Compound, Case, Functional, Remark, Mean effective coordination number of Ti, Mean bond length of Ti [Å], Mean Bader charge of Ti [e], Mean change in the bond vectors far from the dopants [Å]
a free-standing (111) film of 6 cation layers cut from monoclinic (P21/c) ZrO2, "bare, doped with 1 Ti for Zr per 49 Å² cell, dopants in the outermost cation layer", r²SCAN+rVV10, not checked against measurements, 3.8, 1.857, 2.25, 0.01